Calculated properties

bare TiN(100) surface, S atom (bonded to H and C, and to Ti of the surface) of intact adsorbed EtSH, θ = 0.86 nm⁻² / RPBE ΔSCF on r2SCAN+rVV10 geometries (remark: not checked against measurements) / core-level S 2p3/2 binding-energy shift (relative to S bonded to H and C in gaseous EtSH, after adding the adsorbate-free surface's work function) -2.29 eV
the gas-phase dissociative electron attachment e⁻ + Sn(NH2)2 → Sn(NH2)⁻ + NH2 / r2SCAN-D4//ωB97X-D3(BJ) (remark: not checked against measurements) / thermochemical threshold energy at 0 K 2.39 eV
hexagonal TaSi2 [P6_222, No. 180], Fe substituting for Ta at the (0001) stacking fault, fault vector 1/6[2-1-10] / DFT (r2SCAN) / magnetic moment of Fe (on the site nearest the fault plane) 2.31 μB / magnetic moment of Fe (far from the fault) 2.11 μB
P-4m2 Si3Ge with 1.56% of the Ge atoms replaced by P (1.9×10²⁰ cm⁻³), non-SOC calculation, ordered alloy host at its undoped r2SCAN lattice constants, periodic neutral impurity array / TASK on r2SCAN geometries (remark: the same calculation in HSE06 missed its lab check; the sampled k-points may miss some valleys) / Fermi level above the valence band edge 0.997 eV / optical effective mass of the electrons 0.449 m_e / unscreened plasma energy 0.760 eV
interstitial O in non-crystalline Ga-Zn oxide of metal ratio Ga:Zn = 1:2, site that forms a peroxide in charge state 0, with one O bonded to Ga at 1.89 Å and Zn at 2.03 Å and the other to Zn at 2.05, 2.23 and 2.24 Å / HISS (remark: a learned potential made the glass; not checked against measurements, and a related check on crystals missed; one site in one model) / transition level below conduction band (0/-2) 1.81 eV / transition level above valence band (0/-2) 1.85 eV
gaseous IrI(CO)⁺, cation of: carbonyliodoiridium / ωB97M-V//ωB97X-D3(BJ) / ground-state spin multiplicity 2
short-circuited Ir(111)/wurtzite Al0.67Sc0.33N(0001)/Ir(111) capacitor, monodomain ferroelectric 8 cation layers thick, fcc Ir strained to be commensurate with it, less abundant cation ordered into zigzag chains, sharp interfaces / LDA on r2SCAN+rVV10 geometries (remark: the same calculation in r2SCAN+rVV10 missed its lab check; includes any change in the interface's bonding) / change in the electron barrier on polarization switching (pointing away from the electrode minus toward it) -0.40 eV
GaN, Cu_{Ga}, charge -1, spin 1/2, about Cs symmetry, nucleus: Cu with 4 N at 1.96 to 2.05 Å, part of the defect and with the most spin / hybrid DFT (HSE06) (remark: transition-metal guests' couplings missed their lab check; much of the isotropic part may be the PAW potential's error; the orbital term is left out, and may be large) / isotropic ⁶³Cu hyperfine coupling a -201 MHz
nitrogen substituting for oxygen in amorphous indium gallium zinc oxide (In:Ga:Zn = 5:1:6), O site with d(O–In) = 2.03, 2.09 Å and d(O–Zn) = 2.05, 2.44 Å in the defect-free cell, εF at CBM, μ = ½E(N2) and ½E(O2) / hybrid DFT (HSE06) (remark: a learned potential made the glass; not checked against measurements, and a related check on crystals missed; one site in one model) / formation energy (charge +1) 5.01 eV / formation energy (charge -1) 4.39 eV
non-crystalline InGaZnO4, O atom (neighbours Ga at 1.85 Å (which has 4 O), Zn at 1.89 Å (3 O), Zn at 1.97 Å (4 O); 2.65 Å from the defect) at interstitial H (charge 0; as H on metal; nearest metals Zn at 1.7 Å, Zn at 1.7 Å, Ga at 3.1 Å, Ga at 3.2 Å and Zn at 3.4 Å) / DFT (r2SCAN) (remark: a learned potential made the glass; the structure isn't a minimum in HSE06; this form is never the stable one in HSE06) / net s spin on the atom (in its PAW sphere) 0.001 electrons / net p spin on the atom (in its PAW sphere) 0.078 electrons
the reaction SiHI* → SiH* + I* on Ru/Si-terminated CsCl-type RuSi(110) / optB88-vdW//rev-vdW-DF2 (remark: the same calculation in rev-vdW-DF2 missed its lab check; the saddle is mainly another motion than the bond's breaking) / activation barrier from the adsorbed reactant 0.07 eV
Hf-doped SrTiO3 perovskite (6 Hf replacing Ti per 8 f.u.), one quasi-random structure, cell and atomic positions fully optimized / DFT (PBEsol) (remark: not checked against measurements) / energy relative to 0.25 perovskite SrTiO3 + 0.75 perovskite SrHfO3 51.2 meV per formula unit